crystal; system; theory; remark; energy required for desorption of the etch product [eV]
YF₃(010); reaction Y(NMe2)2* + F* → Y vacancy + YF(NMe2)2(g) at a top Y atom (originally bonded to 8 F), 1.66 nm² supercell; r2SCAN+rVV10; "not checked against measurements; a state may be metastable"; 6.46
GaF3(01-12) at its fivefold site; reaction Ga(HCOO)* + 2 F* → Ga vacancy + GaF2(HCOO)(g) at a top Ga atom (originally bonded to 5 F), 2.01 nm² cell; rev-vdW-DF2//r2SCAN+rVV10; not checked against measurements; 4.31
bare α-Al2O3(0001); reaction AlCl3(PMe3)2* + 3 H* (on O) → Al vacancy holding 3 H + AlCl3(PMe3)2(g) at a top Al atom (originally bonded to 3 O), 1.37 nm² cell; rev-vdW-DF2//r2SCAN+rVV10; "not checked against measurements; a state may be metastable"; 2.04
F-terminated wurtzite ZnO(101̄0) with 11.9 F/nm²; reaction Zn(hfac)2* → Zn vacancy + Zn(hfac)2(g) at a top Zn atom (originally bonded to 4 F and 1 O), 1.34 nm² supercell; r2SCAN+rVV10; "not checked against measurements; a structure isn't fully relaxed; the surface is metastable, as it has a lower form"; 2.43
LaF₃(0001); reaction La(Me2amd)3* → La vacancy + La(Me2amd)3(g) (Me2amd = N,N'-dimethylacetamidinate) at a top La atom (originally bonded to 9 F), 1.33 nm² supercell; rev-vdW-DF2//r2SCAN+rVV10; "not checked against measurements; a state may be metastable; crowded by its periodic images"; 3.32
bare beta-Ga₂O₃(010); reaction Ga(hfac)3* + 3 H* (on O) → Ga vacancy holding 3 H + Ga(hfac)3(g) at a top Ga atom (originally bonded to 3 O), 1.37 nm² supercell; r2SCAN+rVV10; "not checked against measurements; crowded by its periodic images; the surface is metastable, as it has a lower form"; 3.94
amorphous form of AlOF; reaction Al(acac)2* + F* → Al vacancy + AlF(acac)2(g) at a top Al atom (originally bonded to 4 F and 2 O), for a reconstructed variant of the surface, lateral cell area 1.39 nm²; rev-vdW-DF2//r2SCAN+rVV10; "not checked against measurements; a state may be metastable; one site of one small amorphous model"; 4.13
pristine bixbyite In₂O₃(111) surface; reaction InCl3(CO)* + 3 H* (on O) → In vacancy holding 3 H + InCl3(CO)(g) at a top In atom (originally bonded to 5 O), 1.78 nm² supercell; RPBE//r2SCAN+rVV10; "not checked against measurements; a state may be metastable; the last uptake includes an O atom's return to its site"; 0.81